First-principles data

- La2YNi9 [R-3m]: SOGGA (remark: doubtful: it includes the strain energy of another functional's geometry) formation energy per atom -0.33 eV per atom
- YPd2Tl3 [P6/mmm]: rev-vdW-DF2 formation energy per atom -0.09 eV per atom